First-principles data

We ran a mean-field microkinetic model on r2SCAN+rVV10//rev-vdW-DF2 (worse than guessing on published processes) on thermal ALD, film: NbSi2, starting surface: NbSi2(10-12), Si-terminated, pulse sequence: NbBr5, SiCl4, H2 (doses: 10 Pa for 2 s then 100 Pa for 10 s then 100 Pa for 10 s, with 5 s purges) (remark: this model missed its lab check; some by-products' volatility is assumed; saturation is unsure, as dense layers rebuild the surface; etching; that may be false, as this functional puts deposition too far uphill; the amount may depend on the film's assumed reach) and found that its net Nb loading per cycle at T = 300 °C is -5.0 atoms/nm², its net Si loading per cycle at T = 300 °C is -10 atoms/nm², its net Nb loading per cycle at T = 400 °C is -5.0 atoms/nm² and its net Si loading per cycle at T = 400 °C is -10 atoms/nm².